Calculated properties

According to r²SCAN+rVV10, MgMo6Te6 in C2/m has a formation enthalpy of -0.36 eV/atom.
According to r²SCAN+U+rVV10, AcMn2I8 in C2/m has a formation enthalpy of -0.98 eV/atom.
According to r²SCAN+rVV10, C6H5N5 in Cc has a formation enthalpy of 0.09 eV/atom.
According to r²SCAN+rVV10, SrPtSb in P-6m2 has a formation enthalpy of -1.05 eV/atom.
At the r²SCAN+rVV10 level, C14H11EuN2O11 in P-1 shows a formation enthalpy of -0.77 eV/atom.
At the r²SCAN+rVV10 level, Rb4YNp3S8 in R-3m shows a formation enthalpy of -1.99 eV/atom.
At the r²SCAN+rVV10 level, Y4SnSe2 in Cmcm shows a formation enthalpy of -1.47 eV/atom.
At the DFT (r2SCAN) level, Hf3NiIr2Al3 in P-62m shows a formation enthalpy of -0.91 eV/atom.
According to DFT (r2SCAN), ZrNi3As2 in C2/m has a formation enthalpy of -0.62 eV/atom.
According to DFT (r2SCAN), BaMg5Au2 in Immm has a formation enthalpy of -0.46 eV/atom.
At the DFT (r2SCAN) level, TiNi15Ge4 in P4/mmm shows a formation enthalpy of -0.29 eV/atom.
According to DFT (r2SCAN), Y4ZnTe in Pnma has a formation enthalpy of -0.63 eV/atom.